Calculated properties

We ran DFT-PBEsol on YGaO3 [Pcca] and found that its static permittivity is 22.3.
We ran DFT-r2SCAN on Cs2Ge2TeSeS4 [P1] and found that its static permittivity is 7.1.
We ran DFT-r2SCAN on Mg2Cd3S5 [R3m] and found that its static permittivity is 7.8.
When InGaSe2 [Cc] is calculated with DFT-PBEsol (remark: doubtful), the static permittivity is 28.3.
When Ca4ClF3At4 [I-42m] is calculated with r2SCAN+D3(BJ)-ATM, the static permittivity is 13.7.
When NaScPb2O6 [R3] (biaxially strained by +1% in the (10-10) plane) is calculated with DFT-PBEsol (remark: doubtful), the static permittivity is 16.6.
When InHBr [Immm] is calculated with DFT-PBEsol, the static permittivity is 22.4.
We ran DFT-r2SCAN on Li4HF3 [Pm-3m] and found that its static permittivity is 9.2.
We ran DFT-r2SCAN on ScGa4AlP6 [P3m1] and found that its static permittivity is 11.7.
When Cu2ZnI4 [I-42m] (ε = +2% along [100], all other strain components zero) is calculated with DFT-PBEsol, the static permittivity is 7.2.
When Na3In2GaO6 [P-31m] (ε = +2% along [0001], all other strain components zero) is calculated with DFT-r2SCAN, the static permittivity is 12.2.
We ran DFT-PBEsol on orthorhombic LaInO3 [Pnma] and found that its static permittivity is 26.1. Experimentally, LaInO3 (Pnma) has a static permittivity of 39 (perovskite).
When wurtzite-derived Mg2SbN3 is calculated with DFT-PBEsol, the static permittivity is 9.7.
When Li2GeSSe2 [Cmc21] is calculated with DFT-PBEsol, the static permittivity is 8.3.
We ran r2SCAN+D3(BJ) on Sr4SSe3 [Pmmm] and found that its static permittivity is 10.3.
We ran r2SCAN+D4 on Cs6OS2 [P-3m1] and found that its static permittivity is 19.4.